orthorhombic LaTiNO$_{2}$ in #24 by PBEsol -> mean electron mass 1.12 m_e
CsSnH in P21/m by r2SCAN -> mean electron mass 0.20 m_e